HSE06 run on PbGeSi₂O₈ [#6] finished: computed Eg^dir = 2.196 eV
PBEsol run on Hf₂SrBaO₆ [#123], biaxially strained by +3% in the (110) plane finished: volume = 15 Å3/atom
PBEsol run on L12 Pt₃Y finished: density of electronic states g(E) within roughly 0.2 eV on either side of the Fermi level = 0.665 states/eV per atom, Fermi velocity averaged over the Fermi surface = 4.134 10⁵ m/s, Drude plasma energy ħω_p averaged over directions = 4.987 eV, mean ρ0 × λ over crystal directions = 10.05 10⁻¹⁶ Ω m²
SCAN run on Al2SeS [R3m] finished: computed bandgap energy = 1.6 eV
RPBE run on FeLi₃N₂ [#72], under an applied pressure of 12 GPa (remark: doubtful) finished: volume = 8 Å3/atom
PBE run on Bi₂Sb₂Te₃Se₃, 2D form finished: ionization potential (IP) = 5.3 eV
r2SCAN+D3(BJ) run on InTlTe₅ [#82], I-4 atomic arrangement with 33% mixed pairs (remark: doubtful: it includes the strain energy of another functional's geometry) finished: configurational energy relative to the ordered I-4 structure containing 100% unlike pairs = -0.572 meV per atom
PBEsol run on HfLi₈O₆ [#148], under biaxial strain of +1.6% in the (0001) plane, other dimensions fixed finished: strain energy Es = 3.053 meV per atom, average in-plane stress (σxx + σyy)/2 (tensile > 0) = 3.619 GPa
MACE-MPA-0 (machine-learned potential) run on BiY₄AsO₄ [#12] finished: volume = 20 Å3/atom
PET-OMat-S+D3(BJ) (machine-learned potential) run on trigonal Mg₃As₂ finished: elastic constant C44 = 31.02 GPa, Poisson's ratio from the Hill-averaged bulk and shear moduli = 0.297, longitudinal wave velocity of the polycrystalline aggregate = 5.165 km s⁻¹, transverse elastic wave velocity in the polycrystal = 2.777 km s⁻¹, Debye temperature from elastic constants = 337.2 K
LDA run on TiPS₃ [#12] (remark: doubtful: it includes the strain energy of another functional's geometry) finished: ΔHf = -0.9 eV per atom
PBEsol+D3 run on Al4Se3S [P3m1] finished: computed bandgap energy = 1.0 eV
MACE-MPA-0 (machine-learned potential) run on Si3GeN4SeO [P1], P1 order with 54% unlike pairs finished: configurational energy relative to the ordered P1 structure containing 46% unlike pairs = 55.83 meV per atom
HSEsol run on TiZrMg₂S₆ [#146], uniaxially strained by -1% along [11-20] finished: computed bandgap energy = 1.9 eV
r2SCAN+D3(BJ) run on ZnAgBe₄ [#216] finished: density of electronic states g(E) within roughly 0.2 eV on either side of the Fermi level = 0.143 states/eV per atom
PBE run on CdBeNF [#156], under an applied pressure of 5 GPa finished: density of electronic states g(E) within roughly 0.2 eV on either side of the Fermi level = 0.204 states/eV per atom, Fermi velocity averaged over the Fermi surface = 1.936 10⁵ m/s
r2SCAN+rVV10 run on TiS₂ [#194], uniaxially strained by -1.5% along [0001] finished: strain energy Es = 0.716 meV per atom, uniaxial stress σ (positive in tension) = -0.367 GPa
HSE06 run on GaInSc₂S₆ [#187] finished: computed Eg^dir = 1.230 eV
PBE run on AlGa₂Y₃N₆ [#8] finished: computed bandgap energy = 1.7 eV
PBE run on Ti₂WTa₄C₇ [#8], biaxially strained by -0.8% in the (001) plane finished: computed bandgap energy = 0.0 eV
PBEsol run on NbTiO₄ [#115] (remark: doubtful: it includes the strain energy of another functional's geometry) finished: ΔHf = -2.8 eV per atom
PBE run on ordered Zr₀.₅Hf₀.₅O₂ [#123] finished: ΔHf = -3.4 eV per atom
MACE-MPA-0 (machine-learned potential) run on CrMoSi₂ [#4], biaxially strained by -1.6% in the (001) plane finished: strain energy Es = 8.065 meV per atom, average in-plane stress (σxx + σyy)/2 (tensile > 0) = -5.903 GPa
r2SCAN run on Gd2Au2GaBi [P-6m2] finished: DOS(EF) = 0.485 states/eV per atom, spin polarisation of the electronic states near the Fermi level = 10.38 %, highest spin moment of any atom = 7.221 Bohr magnetons